GGA-PBEsol gives Ba3Sn2Te7 (I4/mmm) (at 0.5 GPa) (remark: doubtful) a D(E) averaged from about 0.4 eV below to about 0.4 eV above E_F of 0.345 states/eV per atom.

PBE+D3(BJ) predicts that TaMo₃S₅Se₃ (Pm, monoclinic) (+1.5% [001] uniaxial strain, lateral dimensions fixed) has a D(E) averaged from about 0.4 eV below to about 0.4 eV above E_F of 0.234 states/eV per atom, a strain energy per atom of 0.547 meV/atom and a σ (uniaxial, tension positive) of 0.886 GPa.

GGA-PBEsol predicts that Sr4P3 (I-43d) (remark: doubtful) has a D(E) averaged from about 0.4 eV below to about 0.4 eV above E_F of 0.614 states/eV per atom.

GGA-PBE predicts that Fe₁₃Sn₃ (Pm-3m, cubic) has a D(E) averaged from about 0.4 eV below to about 0.4 eV above E_F of 0.870 states/eV per atom, a spin polarization around the Fermi energy of -23.95 % and a highest spin magnetic moment among all atomic sites of 2.626 μ_B.

GGA-PBEsol gives trogtalite (cobalt diselenide) a D(E) averaged from about 0.4 eV below to about 0.4 eV above E_F of 0.716 states/eV per atom, a highest spin magnetic moment among all atomic sites of 0.014 μ_B and a spin polarization around the Fermi energy of 0.17 %.

GGA-PBE predicts that thiospinel tricobalt tetrasulfide (-1.5% isotropic strain within the (110) plane) has a D(E) averaged from about 0.4 eV below to about 0.4 eV above E_F of 0.645 states/eV per atom, a strain energy per atom of 4.126 meV/atom and a mean in-plane normal stress in the tension-positive convention of -3.039 GPa.

r2SCAN+rVV10 gives AsAl3B2N6 (P3m1) (at 1.5 GPa) (remark: doubtful) a D(E) averaged from about 0.4 eV below to about 0.4 eV above E_F of 0.216 states/eV per atom.

r²SCAN gives CdNiSeTe (Cm, monoclinic) a D(E) averaged from about 0.4 eV below to about 0.4 eV above E_F of 0.718 states/eV per atom.

GFN1-xTB (tight binding) predicts that AlB₅N₃P₃ (Amm2, orthorhombic) (at 1.5 gigapascals) has a D(E) averaged from about 0.4 eV below to about 0.4 eV above E_F of 0.234 states/eV per atom.

r²SCAN predicts that Ru2TiAl3 (Pmmm) has a D(E) averaged from about 0.4 eV below to about 0.4 eV above E_F of 0.491 states/eV per atom.

GGA-PBE predicts that HfTa₂Nb₄N₇ (Cm, monoclinic) has a D(E) averaged from about 0.4 eV below to about 0.4 eV above E_F of 0.366 states/eV per atom.

r²SCAN predicts that Nb3MoS7Se (P3m1) (+1.5% biaxial strain in the (0001) plane) (remark: doubtful) has a D(E) averaged from about 0.4 eV below to about 0.4 eV above E_F of 0.526 states/eV per atom.

GGA-PBE predicts that Hf₅Se₆Te₄ (P3m1, trigonal) has a D(E) averaged from about 0.4 eV below to about 0.4 eV above E_F of 0.188 states/eV per atom.

GGA-PBE gives TaNb₂C₃ (C2/m, monoclinic) (atomic ordering with Immm symmetry) a D(E) averaged from about 0.4 eV below to about 0.4 eV above E_F of 0.355 states/eV per atom.

GGA-PBEsol gives Al6N5As (Cm) a D(E) averaged from about 0.4 eV below to about 0.4 eV above E_F of 0.033 states/eV per atom.

r²SCAN predicts that tantalum disulfide (C2/m, monoclinic) has a D(E) averaged from about 0.4 eV below to about 0.4 eV above E_F of 0.429 states/eV per atom.

LDA gives W3TaS4Se4 (P3m1) (+1.6% biaxial strain in the (0001) plane) a D(E) averaged from about 0.4 eV below to about 0.4 eV above E_F of 0.188 states/eV per atom.

GGA-PBE predicts that Mg₁₄AlSb (P-6m2, hexagonal) (-2.4% isotropic strain within the (10-10) plane) (remark: doubtful) has a D(E) averaged from about 0.4 eV below to about 0.4 eV above E_F of 0.381 states/eV per atom and a strain energy per atom of 5.860 meV/atom.

r2SCAN+D3(BJ) gives NbW₂MoS₅Te₃ (Pm, monoclinic) (-1% isotropic strain within the (001) plane) a D(E) averaged from about 0.4 eV below to about 0.4 eV above E_F of 0.347 states/eV per atom, a strain energy per atom of 2.877 meV/atom and a mean in-plane normal stress in the tension-positive convention of -1.842 GPa.

r²SCAN gives HfTi₇Si₈ (Pm, monoclinic) (uniaxial strain ε = +0.5% along [010]) a D(E) averaged from about 0.4 eV below to about 0.4 eV above E_F of 0.360 states/eV per atom, a strain energy per atom of 0.191 meV/atom and a σ (uniaxial, tension positive) of 1.026 GPa.

PW91 gives Hf8CN3 (C222) (at 4 GPa) a D(E) averaged from about 0.4 eV below to about 0.4 eV above E_F of 0.407 states/eV per atom.

PW91 gives Ba₃Ag₂ (R-3, rhombohedral) (+2% [11-20] uniaxial strain, lateral dimensions fixed) a D(E) averaged from about 0.4 eV below to about 0.4 eV above E_F of 0.829 states/eV per atom.

GGA-PBEsol gives Zr₄Cr₃N₇ (C2/m, monoclinic) a D(E) averaged from about 0.4 eV below to about 0.4 eV above E_F of 0.356 states/eV per atom, a spin polarization around the Fermi energy of 1.47 % and a highest spin magnetic moment among all atomic sites of 2.587 μ_B.

rev-vdW-DF2 predicts that InLiO (C2/m, monoclinic) has a D(E) averaged from about 0.4 eV below to about 0.4 eV above E_F of 0.137 states/eV per atom.

LDA predicts that TaCo4Al (P-3m1) (no spin) has a D(E) averaged from about 0.4 eV below to about 0.4 eV above E_F of 1.321 states/eV per atom.

PBE+D3(BJ) gives Zr2Pt3S2Se8 (P-3m1) (+1.2% uniaxial strain along [11-20]) a D(E) averaged from about 0.4 eV below to about 0.4 eV above E_F of 0.194 states/eV per atom, a strain energy per atom of 1.124 meV/atom and a σ (uniaxial, tension positive) of 1.415 GPa.

GGA-PBEsol gives bismuth (C2/m, monoclinic) a D(E) averaged from about 0.4 eV below to about 0.4 eV above E_F of 0.541 states/eV per atom.

revPBE gives stage-1 rubidium graphite (remark: doubtful) a D(E) averaged from about 0.4 eV below to about 0.4 eV above E_F of 0.181 states/eV per atom.

GGA-PBEsol predicts that xifengite (Fe₅Si₃) (under biaxial strain of -3.6% in the (0001) plane, other dimensions fixed) has a D(E) averaged from about 0.4 eV below to about 0.4 eV above E_F of 0.877 states/eV per atom, a spin polarization around the Fermi energy of -16.60 %, a highest spin magnetic moment among all atomic sites of 1.442 μ_B, a strain energy per atom of 51.66 meV/atom and a mean in-plane normal stress in the tension-positive convention of -22.67 GPa. In experiments on unstrained Fe5Si3 (Mn5Si3 type, P63/mcm), the ordered moment is 1.55 μB (for Fe, other of two inequivalent Fe sites).

vdW-DF-cx predicts that V5B2Si (I4/mcm) has a D(E) averaged from about 0.4 eV below to about 0.4 eV above E_F of 0.470 states/eV per atom.

GGA-PBEsol gives WMoN₂ (Cc, monoclinic) a D(E) averaged from about 0.4 eV below to about 0.4 eV above E_F of 0.388 states/eV per atom.

GGA-PBEsol predicts that LuScMn₄O₈ (C2/m, monoclinic) (remark: not the ground state) has a D(E) averaged from about 0.4 eV below to about 0.4 eV above E_F of 0.305 states/eV per atom and a spin polarization around the Fermi energy of 71.18 %.